Calculations on the silver cadmium aluminum selenide AgCd$_2$AlSe$_4$ (space group P1) (P1 site ordering, fraction of unlike pairs = 54%) with hybrid DFT (HSE06) yield an energy per atom referenced to the Cm atomic arrangement of 13.72 meV atom⁻¹.